Q: What does GGA-PBEsol give for B5NP4 in Cm, no. 8?
A: The formation energy is -0.39 eV per atom.

Task: estimate the r²SCAN result for BaCaTi2O6 in Pm (at 8 GPa).
Answer: theoretical min. direct gap 2.529 eV

Q: What does PET-OMat-S (machine-learned potential) give for Ni (nickel) in Fm-3m, no. 225?
A: The polycrystalline shear modulus in the Voigt-Reuss-Hill approximation is 93.12 GPa, the isotropic Young's modulus in the Voigt–Reuss–Hill (VRH) scheme is 242.9 GPa, the elastic stiffness coefficient c11 is 283.6 GPa, the elastic stiffness coefficient c12 is 168.2 GPa, the elastic stiffness coefficient c44 is 128.4 GPa and the Voigt-Reuss-Hill Poisson ratio ν_VRH is 0.304.
As measured, Ni (Fm-3m) has a shear modulus of 76 GPa (typical value), a Young's modulus of 210 GPa (fcc), a C11 of 246.5 GPa (single crystal, 293 K, adiabatic), a C12 of 147.3 GPa (single crystal, 293 K, adiabatic), a C44 of 125 GPa (cubic, single crystal, 298 K) and a Poisson's ratio of 0.31 (fcc, 298 K).

Task: estimate the WC result for ordered W0.75Mo0.25 in P2/m, no. 10 (uniaxially strained by -0.75% along [100]).
Answer: near-Fermi-level density of states (DOS, window half-width ≈ 0.2 eV) 0.499 states/eV per atom